{"compound": "AcBi2O4At", "space_group": "P4/mmm", "method": "r²SCAN", "hole mass (in the ab plane) [m_e]": 0.40}